First-principles data

| Formula | Symmetry | System | Method | Remark | Result |
|---|---|---|---|---|---|
| InAl2P3 | Cc | (010) surface | DFT (r2SCAN) | - | surface energy 0.88 J/m² |
| Ge2NiRh4 | Pnma | - | DFT (r2SCAN) | - | net spin moment 0.00 μB/atom |
| PSeTi2 | P-6m2 | - | DFT (r2SCAN) | - | net spin moment 0.32 μB/atom |
| CaCu2Si | Pnma | (101) surface | DFT (r2SCAN) | on (101), with the saddle 0.64 eV below the gas | r2SCAN activation energy for H2O dissociation from the gas phase 0.00 eV |
| O4PrTa | P21/c | (100) surface | DFT (r2SCAN) | - | r2SCAN-calculated energy of nondissociative adsorption of H2 -0.12 eV |
| cubic pyrochlore Cd2Nb2O7 | - | (111) surface | DFT (r2SCAN) | - | surface energy 1.19 J/m² |
| Lu4AlN3 | P63/mmc | - | DFT (r2SCAN) | - | atomic volume 15.8 Å³/atom |
| Bi3LuO6 | R-3 | sodium substituting for bismuth (Na_Bi) | the study of a defect (r2SCAN, against HSE06's band edges) | - | defect formation energy for a midgap Fermi level, minimized over the allowed atomic chemical potentials -0.65 eV |